Calculated properties

W/o-Hf0.5Zr0.5O2/W stack in short circuit ((001)-oriented Pca2_1 film, (110)-oriented metal), 8 cation planes thick, ordered alloy, bcc W strained to fit the film, abrupt single-domain model, polarization counted from cubic fluorite, with Y in place of all the outermost cations and 1/2 O removed for each outermost cation at its top interface, polarized toward the top interface, planes counted from the interface that the polarization points away from; r2SCAN+rVV10 (remark: not checked against measurements); DOS at the Fermi level in cation layer 1 0.12 per eV per cation; DOS at the Fermi level in cation layer 2 0.0076 per eV per cation; DOS at the Fermi level in cation layer 3 0.00044 per eV per cation; DOS at the Fermi level in cation layer 4 4.5e-05 per eV per cation; DOS at the Fermi level in cation layer 5 7.1e-05 per eV per cation; DOS at the Fermi level in cation layer 6 0.00096 per eV per cation